Computed values

r²SCAN with HSE06 band edges predicts that Mg(i) in magnesium cyanamide (space group R-3m) has a double donor level (1+/2+) above E_v of 2.15 eV and a double donor level (1+/2+) below E_c of 2.94 eV.
HSE gives S on F's site in hexagonal RbMgF3 (space group P63/mmc) (site 12k at 0.17 0.33 0.58) (remark: further charges may be stable) a triple donor level (2+/3+) above E_v of 1.25 eV, a triple donor level (2+/3+) below E_c of 8.05 eV, a double donor level (1+/2+) above E_v of 1.76 eV, a double donor level (1+/2+) below E_c of 7.54 eV, a donor level (0/1+) above E_v of 3.04 eV and a donor level (0/1+) below E_c of 6.25 eV.
HSE gives Li(Sr) in Sr3BN3 (space group P4/mmm) (Wyckoff site 2h, x = 0.5, y = 0.5, z = 0.29) (remark: further charges may be stable) an acceptor level (1-/0) above E_v of 0.03 eV and an acceptor level (1-/0) below E_c of 1.30 eV.
r²SCAN gives the Y(Zr)–Sc(Hf) center in ordered Hf0.5Zr0.5O2 (space group Pc) (long-range-ordered alloy) (remark: the host may rearrange around Sc_Hf–Y_Zr(+2); the host may rearrange around Sc_Hf–Y_Zr(+1)) a double donor level (1+/2+) above E_v of -0.16 eV.
r²SCAN+rVV10 with HSE06 band edges predicts that V(S) in K2Au2SnS4 (space group P-1) (Wyckoff position 2i (0.21, 0.5, 0.26)) (remark: further charges may be stable) has a transition level (0/2+) above E_v of 0.70 eV and a transition level (0/2+) below E_c of 1.97 eV.
r²SCAN with HSE06 band edges gives V(Sn) in calcium orthostannate (space group Imma) (remark: further charges may be stable) a double acceptor level (2-/1-) above E_v of 1.77 eV, a double acceptor level (2-/1-) below E_c of 1.96 eV, a triple acceptor level (3-/2-) above E_v of 2.18 eV, a triple acceptor level (3-/2-) below E_c of 1.56 eV, a transition level (4-/3-) above E_v of 2.67 eV and a transition level (4-/3-) below E_c of 1.07 eV.
r²SCAN with HSE06 band edges predicts that Er(Zr) in cesium hexafluorozirconate (space group P-3m1) (remark: further charges may be stable; 4f levels left out) has an acceptor level (1-/0) above E_v of 3.39 eV and an acceptor level (1-/0) below E_c of 5.82 eV.
HSE predicts that Cl(O) in rutile germania (space group P42/mnm) (remark: further charges may be stable) has a donor level (0/1+) above E_v of 3.74 eV and a donor level (0/1+) below E_c of 0.02 eV.
HSE gives Pb(Bi) in Bi3Ga5O12 (space group Ia-3d) a transition level (1-/1+) above E_v of 1.14 eV and a transition level (1-/1+) below E_c of 3.27 eV.
HSE predicts that Li(Zn) in ordered Cd0.75Zn0.25Se (space group P-43m) has a donor level (0/1+) above E_v of 0.01 eV, a donor level (0/1+) below E_c of 1.69 eV, an acceptor level (1-/0) above E_v of 0.11 eV and an acceptor level (1-/0) below E_c of 1.59 eV.
HSE predicts that Zn(Ge) in lithium niobate-type zinc metagermanate (remark: further charges may be stable) has a double acceptor level (2-/1-) above E_v of 0.89 eV and a double acceptor level (2-/1-) below E_c of 2.79 eV.
HSE gives interstitial Mg in 4H-SiC (space group P63mc) (remark: further charges may be stable) a double donor level (1+/2+) above E_v of 2.95 eV, a double donor level (1+/2+) below E_c of 0.19 eV and a donor level (0/1+) below E_c of 0.05 eV.
r²SCAN gives the W(Hf)–Si(Hf) center in m-hafnia a triple donor level (2+/3+) above E_v of -0.37 eV, a double donor level (1+/2+) above E_v of 2.57 eV, a donor level (0/1+) above E_v of 3.18 eV, an acceptor level (1-/0) above E_v of 3.91 eV and a double acceptor level (2-/1-) above E_v of 4.20 eV.
HSE gives the H(i)–P(Te) center in zinc telluride a transition level (2-/0) above E_v of 1.94 eV and a transition level (2-/0) below E_c of 0.30 eV.
r²SCAN with HSE06 band edges gives F on O's site in NaVO2F2 (space group P21) (site 2a at 0.41 0.51 0.86) (remark: further charges may be stable; Its formation energy is below zero at every Fermi level, so either the crystal takes up this defect in bulk, or a competing phase that would limit it isn't listed) a donor level (0/1+) above E_v of 2.61 eV and a donor level (0/1+) below E_c of 1.26 eV.
HSE gives interstitial P in SrSi7P10 (space group P1) (remark: further charges may be stable) a transition level (1+/3+) above E_v of 0.70 eV, a transition level (1+/3+) below E_c of 0.66 eV, a donor level (0/1+) above E_v of 1.34 eV and a donor level (0/1+) below E_c of 0.02 eV.
r²SCAN with HSE06 band edges predicts that H(i) in AcScF6 (space group R-3) has a transition level (1-/1+) above E_v of 6.23 eV and a transition level (1-/1+) below E_c of 2.81 eV.
HSE gives Hg(i) in ordered Mg0.5Hg0.5Se (space group P-4m2) (remark: further charges may be stable) a double donor level (1+/2+) above E_v of 1.47 eV, a double donor level (1+/2+) below E_c of 0.04 eV, a donor level (0/1+) above E_v of 1.50 eV and a donor level (0/1+) below E_c of 0.01 eV.
r²SCAN+rVV10 with HSE06 band edges gives Cd(i) in ordered Hg0.25Cd0.75Te (space group P-4m2) a double donor level (1+/2+) above E_v of 1.09 eV, a double donor level (1+/2+) below E_c of 0.03 eV and a donor level (0/1+) below E_c of 0.01 eV.
r²SCAN gives Ge on La's site next to Ge on La's site in hexagonal La2O3 (space group P-3m1) a transition level (0/2+) above E_v of 2.20 eV and a transition level (2-/0) above E_v of 2.89 eV.
HSE predicts that V(Ho) in holmium aluminum borate (space group R32) (remark: 4f levels left out) has a triple acceptor level (3-/2-) above E_v of 1.87 eV and a triple acceptor level (3-/2-) below E_c of 5.66 eV.
DD-RSH-CAM predicts that Sr(Cs) in CsOH·3H2O (space group P21/c) has a donor level (0/1+) above E_v of 8.50 eV, a donor level (0/1+) below E_c of 1.03 eV, an acceptor level (1-/0) above E_v of 9.02 eV and an acceptor level (1-/0) below E_c of 0.51 eV.
r²SCAN with HSE06 band edges predicts that H(i) in double perovskite strontium yttrium tantalate has a transition level (1-/1+) above E_v of 4.17 eV and a transition level (1-/1+) below E_c of 1.30 eV.
r²SCAN+rVV10 with HSE06 band edges predicts that N(Te) in BaMgTe2 (space group Pnma) (4c lattice site at (0.13, 0.25, 0.75) in reduced coordinates) has an acceptor level (1-/0) above E_v of 0.42 eV and an acceptor level (1-/0) below E_c of 1.53 eV.